ordered Ga₀.₅Al₀.₅N in P3m1, P3m1 order with 17% unlike pairs by DFT (PBE) -> energy measured from that of the P3m1 ordering with an unlike-pair fraction of 33% -0.868 meV atom⁻¹